Formula, Symmetry, Method, Calculated least direct gap [eV]
LiNbTeS, R3m, DFT-HSE06, 1.59